Formula	System	Functional	Remark	Result
S at the Σ5 (001) twist grain boundary in bcc Mo	most stable site, one solute atom per 0.99 nm²	DFT-r2SCAN	-	smallest S-Mo spacing around the S solute 2.33 Å; Bader charge on the S solute atom -1.25 e; V_Vor(S solute) 12.5 Å³
Si-site S at the symmetric tilt grain boundary with (114) boundary plane and [1-10] tilt axis in C11b MoSi2	most stable site, one solute atom per 0.81 nm²	DFT-r2SCAN	-	smallest S-Mo spacing around the S solute 2.31 Å; smallest S-Si spacing around the S solute 2.35 Å; Bader charge on the S solute atom -0.99 e; V_Vor(S solute) 14.9 Å³
S substituting for Si at the coincidence interface of tetragonal MoSi2(110) with β-Si3N4(0001)	most stable site, one solute atom per 0.53 nm², matched at 3:1 surface cells, rotated by 29.9°, Si3N4 strained by 3.1% and 2.8%	DFT-r2SCAN	an idealized interface, with no sites tried inside the Si3N4	smallest S-Mo spacing around the S solute 2.48 Å; smallest S-Si spacing around the S solute 2.63 Å; smallest S-N spacing around the S solute 3.16 Å; Bader charge on the S solute atom -0.85 e; V_Vor(S solute) 16.3 Å³